Simulation summary

ωB97M-V/C-PCM//B3LYP-D4 predicts that the NH3-assisted aqueous reaction Si(NH2)2(OH)-OSiH3 + H2O (Si–O cleavage, Si oxynitride cluster model) (explicit solvation by 3 further H2O, 1 mol/L etchant, second pathway other than the lowest identified, proceeding associatively) (remark: this method missed its lab check) has a maximum Gibbs energy rise from the reactants or any minimum to a later transition state at 25 °C of 81.4 kJ mol⁻¹.
PBE0-D3(BJ)/SMD//B3LYP-D4 gives the aqueous oxidation of the Ge-Ge bond of Ge(OGeH3)(GeH3)2-GeH3 (a cluster model of germanium under its native oxide) by H2O2 (oxidation by a one-step mechanism, 1 mol dm⁻³ etchant, 3 explicit water molecules added) (remark: this method missed its lab check; ωB97M-V's barriers for Ge and SiGe are far above those from measured etch rates) a maximum Gibbs energy rise from the reactants or any minimum to a later transition state at 25 °C of 141.1 kJ mol⁻¹ and a log10 k (Eyring, per bond, k in s⁻¹, 25 °C, 1 M etchant) of -11.9.
PBE0-D3(BJ)/SMD//B3LYP-D4 gives the aqueous oxidation of the Si-C bond of Si(OH)2F-CH3 (a cluster model of a low-k organosilicate) by HO2⁻ (3 further explicit waters, etchant at 1 mol/L, multistep oxidation) (remark: this method missed its lab check) a maximum Gibbs energy rise from the reactants or any minimum to a later transition state at 25 °C of 112.7 kJ mol⁻¹ and a log10 k (Eyring, per bond, k in s⁻¹, 25 °C, 1 M etchant) of -6.9.
r2SCAN-D4/SMD//B3LYP-D4 gives the aqueous cleavage of the Si-H bond of Si(OSiH3)2(SiH3)-H (a cluster model of silicon's native oxide) by water (helped by NH3) (3 further explicit waters, etchant at 1 mol/L, associative path) (remark: this method missed its lab check) a maximum Gibbs energy rise from the reactants or any minimum to a later transition state at 25 °C of 41.9 kJ mol⁻¹ and a log10 k (Eyring, per bond, k in s⁻¹, 25 °C, 1 M etchant) of 5.4.
ωB97M-V/C-PCM//B3LYP-D4 gives the aqueous cleavage of the Si-N bond of Si(NHSiH3)3-NH2 (a cluster model of silicon nitride) by water (helped by H2PO4⁻) (3 further explicit waters, etchant at 1 mol/L, associative path) (remark: this method missed its lab check; another of the molecules may react from a side branch more easily; ωB97M-V's Si-N barriers are far below those from measured etch rates) a maximum Gibbs energy rise from the reactants or any minimum to a later transition state at 25 °C of 52.9 kJ mol⁻¹.
LC-ωPBE-D3(BJ)/SMD//B3LYP-D4 gives the aqueous oxidation of the Si-Sb bond of SiH2(OH)-SbH2 (a cluster model of antimony-doped silicon) by H2SO5 (3 additional explicit waters, 1 M preassociated etchant, alternative (not the lowest) path, multistep oxidation) (remark: this method missed its lab check) a maximum Gibbs energy rise from the reactants or any minimum to a later transition state at 25 °C of 90.5 kJ mol⁻¹.
ωB97M-V/SMD//B3LYP-D4 gives the aqueous reaction in which the HO2⁻ anion oxidizes the silicon–germanium bond of the SiGe model cluster SiF3-Ge(GeH3)3 (microsolvated by 3 additional H2O, etchant at 1 M, multistep oxidative route, not the lowest identified) (remark: this method missed its lab check; rough, as a constrained structure stands in for a saddle; ωB97M-V's barriers for Ge and SiGe are far above those from measured etch rates) a maximum Gibbs energy rise from the reactants or any minimum to a later transition state at 25 °C of 56.1 kJ mol⁻¹.
r2SCAN-D4/SMD//B3LYP-D4 gives aqueous-phase scission of the silicon–oxygen bond in Si(OSiH3)F2-OSiH3 (a molecular model for SiO2) by H3PO4 (1 extra explicit H2O, 1 M etchant, associative mechanism) (remark: this method missed its lab check) a maximum Gibbs energy rise from the reactants or any minimum to a later transition state at 25 °C of 46.0 kJ mol⁻¹ and a log10 k (Eyring, per bond, k in s⁻¹, 25 °C, 1 M etchant) of 4.7.
ωB97M-V/SMD//B3LYP-D4 gives the aqueous oxidation of the Si-H bond of Si(SiH3)F2-H (a cluster model of silicon) by H2SO5 (3 further explicit waters, etchant at 1 mol/L, its parts already together, multistep oxidation) (remark: this method missed its lab check) a maximum Gibbs energy rise from the reactants or any minimum to a later transition state at 25 °C of 97.1 kJ mol⁻¹ and a log10 of the pseudo-first-order Eyring rate constant per bond in s⁻¹ at 25 °C and 1 mol/L preassociated etchant of -4.2.
LC-ωPBE-D3(BJ)/SMD//B3LYP-D4 gives Ge–O bond cleavage in Ge(OH)F2-OSiH3 (a cluster model of SiGe oxide) by aqueous HF2⁻ (plus 3 explicit H2O, etchant conc. 1 M, proceeding associatively) (remark: this method missed its lab check) a free energy of activation ΔG_act (25 °C, max. rise from reactants or any prior minimum, even off-path) of 44.6 kJ mol⁻¹ and a log10 k (Eyring, per bond, k in s⁻¹, 25 °C, 1 M etchant) of 5.0.
DLPNO-CCSD(T)/CBS//B3LYP-D4 plus ωB97M-V/SMD solvation gives the aqueous-phase oxidation of In(OH)2(H2O)-PH2 (a model cluster for InP) with H2O2 at the In-P bond (no further explicit waters, etchant at 1 mol/L, an alternative to the lowest path found, multistep oxidation) (remark: this method missed its lab check; the vibrations don't confirm a saddle; the metal has fewer neighbors than in many solids, so may react far more easily than its film; the metal may hold too few waters; ωB97M-V's barriers on metals are below measured ones) a maximum Gibbs energy rise from the reactants or any minimum to a later transition state at 25 °C of 105.9 kJ mol⁻¹.
PBE0-D3(BJ)/SMD//B3LYP-D4 predicts that the NH3-assisted oxidation by H2O2 in water of the Ge-Si bond in a Ge(SiH3)(OH)2-SiH3 cluster representing SiGe (3 additional explicit waters, 1 M preassociated etchant, alternative (not the lowest) path, multistep oxidation) (remark: this method missed its lab check; ωB97M-V's barriers for Ge and SiGe are far above those from measured etch rates) has a maximum Gibbs energy rise from the reactants or any minimum to a later transition state at 25 °C of 49.3 kJ mol⁻¹.
DLPNO-CCSD(T)/CBS//B3LYP-D4 plus ωB97M-V/SMD solvation predicts that the Si(OH)3-C2H5 cluster (modelling a low-k film, as deposited or after a plasma) undergoing H3O⁺-assisted hydrolysis of its Si-C bond in water (with 3 extra explicit water molecules and 1 M etchant, via a direct route with no adduct, other than the lowest route identified) (remark: this method missed its lab check; probably too high, as the hydronium must stay beside the bond) has a maximum Gibbs energy rise from the reactants or any minimum to a later transition state at 25 °C of 190.6 kJ mol⁻¹.
ωB97M-V/C-PCM//B3LYP-D4 gives the oxidative attack of HO2⁻ on the Si-C bond of Si(OSiH3)(OH)2-CH3 (a low-k organosilicate cluster model) in aqueous solution (reactants plus 3 explicit H2O, etchant conc. 1 M, multistep oxidative route) (remark: this method missed its lab check; probably too high, as this functional overestimates saddles with a long O-O bond) a maximum Gibbs energy rise from the reactants or any minimum to a later transition state at 25 °C of 126.4 kJ mol⁻¹ and a log10 k (Eyring, per bond, k in s⁻¹, 25 °C, 1 M etchant) of -9.3.
ωB97M-V/C-PCM//B3LYP-D4 gives the aqueous oxidation of the Si-P bond of SiH2(OH)-PH2 (a cluster model of phosphorus-doped silicon) by peracetic acid with HF (3 additional explicit waters, 1 M preassociated etchant, alternative (not the lowest) path, multistep oxidation) (remark: this method missed its lab check; the vibrations don't confirm a saddle) a maximum Gibbs energy rise from the reactants or any minimum to a later transition state at 25 °C of 87.7 kJ mol⁻¹.
LC-ωPBE-D3(BJ)/SMD//B3LYP-D4 predicts that the aqueous cleavage of the Sc-O bond of Sc(OH)2(H2O)-OSc(OH)2(H2O) (a cluster model of Sc2O3) by H3PO4 (3 further explicit waters, etchant at 1 mol/L, a path on which the metal first binds the new group) (remark: this method missed its lab check; the metal has fewer neighbors than in many solids, so may react far more easily than its film; the metal may hold too few waters; ωB97M-V's barriers on metals are below measured ones; forms with a further bridge, which can be much lower, were left out) has a free energy of activation ΔG_act (25 °C, max. rise from reactants or any prior minimum, even off-path) of 47.0 kJ mol⁻¹ and a log10 k (Eyring, per bond, k in s⁻¹, 25 °C, 1 M etchant) of 4.6.